Calculated properties

compound, space group, functional, remark, magnetic moment [Bohr magnetons per atom]
NbNBr, Pmmn, r2SCAN+rVV10, -, 0.00
LiPt2P, "Fm-3m, no. 225", r²SCAN, -, 0.00
theta-TaN, P-6m2, r²SCAN, -, 0.00
LiAlTe2, P21/c, r2SCAN+rVV10, -, 0.00
LaCo2Ni2B4, "P4_2, no. 77", GGA-PBE, -, 0.00
ZnBe2Te3, "Imm2, no. 44", r2SCAN+rVV10, -, 0.00
AcSF, "P4/nmm, no. 129", r²SCAN, -, 0.00
NaOsO3, R-3, r2SCAN+rVV10, -, 0.00
CuFeCl4, "P-42c, no. 112", r²SCAN, -, 0.00
Be2MnF6, "C2/c, no. 15", r2SCAN+U, the magnetic order is undecided, 0.56
Gd4CO4, "R-3m, no. 166", GGA-PBE, -, 0.00
Nb5Co9Ga3Ge2, I-4m2, r²SCAN, -, 0.47